First-principles data

Formula & Case & Method & Remark & ¹⁷O quadrupole coupling C_Q (eQV_zz/h) [MHz] \\
\hline
amorphous InGaZnO4 & O atom (bonded to 1 In, 1 Ga and 2 Zn at 2.03 to 2.12 Å), defect-free, quenched sample 2 & r²SCAN with semicore states & such values missed their lab check; a learned potential made the glass & -2.06 \\